First-principles data

SrCu$_2$Sb$_2$(112) (P4/nmm) by r2SCAN+rVV10 => surface energy 0.73 J/m2
Ta$_4$W (I4/m) by r2SCAN+rVV10 => magnetic moment 0.00 μB/atom